Simulation summary

We ran ωB97M-V//r2SCAN+rVV10 on the reaction Ru(tmm)(CO)3 → RuC7H6O3(CH3)* (in which the surface's Si-C bond parts, with what it took from the surface in brackets; Ru(tmm)(CO)3 = tricarbonyl(trimethylenemethane)ruthenium) on Si-CH3-terminated amorphous SiO2 (4.1 groups per nm²) (supercell area of 1.45 nm²) (remark: r2SCAN+rVV10 missed its lab check on barriers; may include the release of crowding strain; one patch of a glass that a learned potential made; the saddle may be that of another motion; the slab may have a lower form) and found that its activation barrier from the adsorbed state is 3.86 eV and its E_TS − E(separated reactants) is 3.28 eV.

We ran ωB97M-V//r2SCAN+rVV10 on the reaction SiCl2(g) + Cl* → SiCl3* (insertion in a surface bond) at a surface Si atom on Cl/Si(001)-(2×1) (surface supercell of 2.36 nm²) (remark: not checked against measurements) and found that its activation energy from the adsorbed state is 0.53 eV, its saddle-point energy relative to the separated reactants is 0.21 eV, its reverse activation energy is 1.72 eV and its overall energy barrier (largest rise from any state to a later one) is 0.53 eV.

When the reaction Mo(CO)6 → Mo(CO)5* + CO on amorphous WO3 with an OH density of 4.1 nm⁻², as a model of native W oxide (supercell area of 1.46 nm²) is calculated with HSE06-D3(BJ)//r2SCAN+rVV10 (remark: r2SCAN+rVV10 missed its lab check on barriers; an approximate top, which may be no true saddle; one patch of a glass that a learned potential made), the activation barrier from the adsorbed state is 1.46 eV and the E_TS − E(separated reactants) is 0.67 eV.

When the reaction Si-O + H2O → Si-OH + H-O of one molecule with one Si-O bond in glassy ZrSiO4 (at a representative 1.58 Å Si–O bond, attacked Si coordinated by 4 O, leaving O by 1 Si and 1 Zr, Si–O–Zr angle 140°) is calculated with rev-vdW-DF2 on r2SCAN+rVV10 geometries (remark: barely checked against measurements; a learned potential made the glass; other bonds change too; probably about 0.2 eV too low, to judge by coupled cluster on molecules; the search is unsure in glasses with a metal; includes the molecule's move from another atom, where it may react more easily; the attacked bond doesn't fully break), the energy barrier relative to the most stable pre-reaction complex at the bond is 2.00 eV.

We ran rev-vdW-DF2//r2SCAN+rVV10 on the etch step (*N)2(*NH)Si(SH) + HF(g) → (*N)2(*NH)SiF + H2S(g) (HF replacing SH) on β-Si3N4(0001) with 6.0 NH2 and 6.0 NH per nm² (1.50 nm² cell) (remark: r2SCAN+rVV10 missed its lab check on barriers) and found that its activation energy from the adsorbed state is 1.70 eV, its relative TS energy (separated reactants = 0) is 1.24 eV and its backward activation energy E_a,b (adsorbed products as reference) is 2.34 eV.

When the reaction [C4H9S]* + Mo(NtBu)2(NMe2)2 → NMe2* + [C4H9S]Mo(NtBu)2(NMe2) (Mo(NtBu)2(NMe2)2 = bis(tert-butylimido)bis(dimethylamido)molybdenum) at a full inhibitor layer of butanethiol (bound by BuSH → C4H9S* + ½ H2; 5.9 per nm²), less one molecule per cell, on bare molybdenum(110) (supercell area of 1.54 nm²) is calculated with r2SCAN+rVV10 (remark: not checked against measurements; an inhibitor lifts off the surface, over an unknown barrier; from a constrained structure, not a true saddle; its electronic state is in doubt), the activation barrier from the adsorbed state is 6.33 eV.

When the reaction Ti(NMe2)4 → Ti(NMe2)3* + NMe2* (with further changes of bonds; Ti(NMe2)4 = tetrakis(dimethylamido)titanium) on Cu2O(100) with 5.6 bridging OH per nm² (a model of copper's native oxide) (1.43 nm² cell) is calculated with optB88-vdW//r2SCAN+rVV10 (remark: r2SCAN+rVV10 missed its lab check on barriers), the activation barrier from the adsorbed state is 0.80 eV and the E_TS − E(separated reactants) is -0.39 eV.

When the reaction AlMe2(OiPr) → AlMe(OiPr)* + Me* (AlMe2(OiPr) = isopropoxodimethylaluminium) on bare tungsten(110) (supercell area of 1.13 nm²) is calculated with RPBE//r2SCAN+rVV10 (remark: r2SCAN+rVV10 missed its lab check on barriers; an unconfirmed saddle), the activation barrier from the adsorbed state is 0.05 eV and the E_TS − E(separated reactants) is -1.00 eV.

When the reaction Al(CH3)3(g) + H* → Al(CH3)2* + CH4(g) (exchange with a surface group; the molecule's C atom bonds to the surface group's H atom, and the rest of the molecule stays on the surface) at a surface P atom on H-covered InP(001)-2×2 (one H adsorbed on each dimer, 1.39 nm² slab cell) is calculated with r2SCAN+rVV10 (remark: not checked against measurements), the activation energy from the adsorbed state is 0.88 eV, the saddle-point energy relative to the separated reactants is -0.23 eV and the energy barrier of the reverse surface reaction, from adsorbed products is 0.95 eV.

When the reaction H(g) + H* → H2(g) (abstraction by a radical) at a surface N atom on hydrogen-covered GaN(000-1) (0.75 ML H coverage, 1.05 nm² surface cell) is calculated with HSE06-D3(BJ)//r2SCAN+rVV10 (remark: r2SCAN+rVV10 missed its lab check on barriers), the activation energy from the adsorbed state is 0.45 eV, the saddle-point energy relative to the separated reactants is 0.42 eV, the energy barrier of the reverse surface reaction, from adsorbed products is 0.19 eV and the maximum uphill energy along the full pathway through desorption, from any state to any later one is 0.45 eV.

We ran HSE06-D3(BJ)//r2SCAN+rVV10 on the reaction O-H* + SiMe3(NMe2) → O-SiMe3* + HNMe2 (first ligand exchange) on hydroxylated monoclinic ZrO2(-111), with 2.3 terminal OH, 2.3 bridging OH and 2.3 H2O per nm² (simulation cell of area 1.33 nm²) (remark: r2SCAN+rVV10 missed its lab check on barriers) and found that its activation energy from the adsorbed state is 0.63 eV, its relative energy of the TS (separated reactants = 0) is -0.30 eV, its reverse energy barrier from the product state before desorption is 1.14 eV and its maximum rise in energy from any state to a later one on the full reaction and desorption profile is 0.63 eV.

When the etch step HF(g) → F (on 1 Hf) + H (on 1 O) (HF splitting its H-F bond, starting over Hf and O) on bare a-HfO2 (cell area 1.19 nm²) is calculated with r2SCAN+rVV10 (remark: not checked against measurements; no saddle was found; one patch of a glass that a learned potential made; the barrier from the intact adsorbed state is unknown), the E_a from the initial state of the path is 0.00 eV.